Calculations on Zn substituting for Co (5-fold site) in YCo2Ge2 (yttrium cobalt germanide) (space group Cmme) (1 out of 12) with DFT-r2SCAN yield a density of states within about 0.4 eV of the Fermi energy of 0.608 states/eV per atom.